Task: estimate the LDA result for a two-dimensional structure of ordered NbSe1.5Te0.5 (biaxial strain ε∥ = +2%).
Answer: density of states within about 0.2 eV of the Fermi energy 0.850 states/eV per atom

Q: What does r²SCAN give for Mg3Zn5O8 (Pm) (Pm order with 46% unlike pairs) (remark: doubtful: it includes the strain energy of another functional's geometry)?
A: The E_form is -2.1 eV/atom.